Calculated properties

Compound; Theory; Cu-I distance in the transition state (breaking bond) [Å]; Magnitude of the transition state's imaginary frequency (rigid slab) [cm-1]; Net Bader charge on the adsorbate in the transition state [e]; Zero-point correction to the forward barrier [eV]
reaction CuI* → Cu* + I* on Al/Cu-terminated θ-CuAl2(101); rev-vdW-DF2; 3.33; 16; -1.50; 0.00